At the hybrid DFT (HSE06) level, the Hf_C defect in 4H-silicon carbide (No. 186) (Wyckoff site 2b, CN = 4 (Si), d_avg = 1.88 Å, elemental reservoirs) (remark: a hybrid suits this metal reservoir poorly; not checked against measurements) shows a ΔE_f(q = -1) with the Fermi energy at the VBM of 12.77 eV.
At the r2SCAN+rVV10 with HSE06 band edges level, the Sn_Mo defect in 3R-molybdenum disulfide (at the chemical-potential limit giving the lowest formation energy, Δμ(Sn) = -0.52 eV, Δμ(Mo) = -1.93 eV (elemental references)) (remark: the defect may not keep this charge in a larger cell; not checked against measurements) shows a ΔE_f(q = +2) with the Fermi energy at the VBM of 4.93 eV.
According to r2SCAN+rVV10 with HSE06 band edges, the Ti_i defect in wurtzite cadmium selenide (No. 186) (growth conditions chosen to minimise the dopant's formation energy, Ti chemical potential -1.28 eV referenced to the element) (remark: a lower state may be missing; an unsure finite-size correction; not checked against measurements) has a ΔE_f(q = +4) with the Fermi energy at the VBM of -0.38 eV and a ΔE_f(q = +3) with the Fermi energy at the VBM of -0.80 eV.
At the r2SCAN with HSE06 band edges level, the Sb_B defect in zinc blende boron phosphide (at the chemical-potential limit giving the lowest formation energy, Δμ(Sb) = 0 eV, Δμ(B) = -0.96 eV (elemental references)) (remark: not converged with the cell's size; not checked against measurements) shows a ΔE_f(q = +1) with the Fermi energy at the VBM of 4.62 eV and a ΔE_f(q = 0) with the Fermi energy at the VBM of 6.16 eV.
At the r2SCAN with HSE06 band edges level, Si on O's site in monoclinic HfO2 (P21/c) (on the 4e site with 3 Hf + 1 O neighbours at a mean 2.19 Å, in the growth that favours it most, with chemical potentials relative to the elements of 0 eV for Si and -4.85 eV for O) (remark: an unsure finite-size correction; not checked against measurements) shows a ΔE_f(q = +6) with the Fermi energy at the VBM of -14.34 eV, a ΔE_f(q = +5) with the Fermi energy at the VBM of -11.01 eV, a ΔE_f(q = +4) with the Fermi energy at the VBM of -9.32 eV and a defect formation energy at mid-gap of 2.05 eV.
At the r2SCAN with HSE06 band edges level, the Pt_Si defect in β-silicon nitride (at the chemical-potential limit giving the lowest formation energy, Δμ(Pt) = -0.35 eV, Δμ(Si) = -1.6 eV (elemental references)) (remark: not checked against measurements) shows a ΔE_f(q = +2) with the Fermi energy at the VBM of 6.34 eV, a ΔE_f(q = +1) with the Fermi energy at the VBM of 6.55 eV, a ΔE_f(q = 0) with the Fermi energy at the VBM of 7.72 eV, a ΔE_f(q = -1) with the Fermi energy at the VBM of 10.00 eV, a ΔE_f(q = -2) with the Fermi energy at the VBM of 13.40 eV and a defect formation energy at mid-gap of 7.12 eV.
According to r2SCAN with HSE06 band edges, the Bi_Zr defect in monoclinic zirconia (No. 14) (at the chemical-potential limit giving the lowest formation energy, Δμ(Bi) = -1.56 eV, Δμ(Zr) = -9.04 eV (elemental references)) (remark: not checked against measurements) has a ΔE_f(q = +1) with the Fermi energy at the VBM of -0.54 eV, a ΔE_f(q = 0) with the Fermi energy at the VBM of 1.47 eV, a ΔE_f(q = -1) with the Fermi energy at the VBM of 3.41 eV and a defect formation energy at mid-gap of 0.81 eV.
At the r2SCAN with HSE06 band edges level, the Co_Ge defect in zinc blende Ge0.5Si0.5 (at the chemical-potential limit giving the lowest formation energy, Δμ(Co) = -1.23 eV, Δμ(Ge) = 0 eV (elemental references)) (remark: not checked against measurements) shows a ΔE_f(q = +1) with the Fermi energy at the VBM of 2.91 eV, a ΔE_f(q = 0) with the Fermi energy at the VBM of 2.97 eV, a ΔE_f(q = -1) with the Fermi energy at the VBM of 3.66 eV, a ΔE_f(q = -2) with the Fermi energy at the VBM of 4.60 eV, a ΔE_f(q = -3) with the Fermi energy at the VBM of 6.18 eV and a defect formation energy at mid-gap of 2.97 eV.